Calculated properties

[r²SCAN+rVV10] Cs₂CuVS₄ (Fddd): energy of formation = -1.25 eV/atom
[HSE06] MgZn₃O₄ (P-4m2): energy of formation = -1.82 eV/atom
[r2SCAN] TlHfO(AsO₄) (P4₁): energy of formation = -2.23 eV/atom
[r²SCAN+U+rVV10] LiMoF₇ (P2₁3): energy of formation = -2.67 eV/atom
[r2SCAN] KTi₄GeO₂Te₂ (Amm2): energy of formation = -1.65 eV/atom
[r2SCAN] Mo₂Si (I4/mcm): energy of formation = -0.32 eV/atom
[r²SCAN+rVV10] Rb₇CaSbTe₃ (Immm): energy of formation = -1.08 eV/atom
[r2SCAN] IrSiP₃ (Pc): energy of formation = -0.57 eV/atom
[r²SCAN+rVV10] Sr₂₄WSi₇O₈ (Pm): energy of formation = -1.38 eV/atom
[B3LYP] Zn₈Be₈Ge₁₅RuN₃₂ (P-4): energy of formation = -0.33 eV/atom
[r2SCAN] Ni₄CuGa₃ (Im-3m): energy of formation = -0.29 eV/atom
[PBEsol] WMn₂Be (Fm-3m): energy of formation = 0.01 eV/atom
[r2SCAN] Ag₂GaAl₂C (P-3m1): energy of formation = -0.01 eV/atom
[r2SCAN] Ni₂₆RuPt₅₀Zn (P3): energy of formation = -0.14 eV/atom
[r²SCAN+rVV10] KNaSb(AsF₆)F₄ (P1): energy of formation = -2.66 eV/atom
[r2SCAN] ScInAl₂O₆ (P2₁/m): energy of formation = -3.05 eV/atom
[r2SCAN] Li15MnO8 (Pmm2): energy of formation = -1.77 eV/atom
[r2SCAN] nickel pernitride (Pnnm): energy of formation = 0.15 eV/atom
[r²SCAN+rVV10] Cd₂TeS (P-4m2): energy of formation = -0.61 eV/atom
[r2SCAN] ZnO2 (Pa-3): energy of formation = -0.89 eV/atom; vs expt.: formation enthalpy -300 kJ/mol, or -1.04 eV/atom
[r2SCAN] Ca2FeCr2TiO8 (Pmn21): energy of formation = -2.73 eV/atom
[r2SCAN] ZnGe₈N₁₀ (R-3): energy of formation = -0.04 eV/atom
[r2SCAN] LiTi6Nb12C15S6 (P-31m): energy of formation = -0.92 eV/atom
[r2SCAN] Y₂Mg₁₁Si (P4/nmm): energy of formation = -0.10 eV/atom
[r2SCAN] chalcopyrite copper aluminum disulfide: energy of formation = -0.97 eV/atom
[r2SCAN] Ir₃O₇ (P2₁/c): energy of formation = -0.81 eV/atom
[PBEsol] BaScGa (P-62m): energy of formation = -0.16 eV/atom
[r²SCAN+rVV10] VTc₂As (Fm-3m): energy of formation = -0.29 eV/atom
[r2SCAN] MgCu₂AlSi₃AsP₈ (P-4): energy of formation = -0.31 eV/atom
[r2SCAN] Fe₅Sb₂Te₂ (P4₂/m): energy of formation = 0.01 eV/atom
[r2SCAN] MgHfS₃ (C2/m): energy of formation = -1.73 eV/atom
[r2SCAN] Ir2GeSb (P21/m): energy of formation = -0.29 eV/atom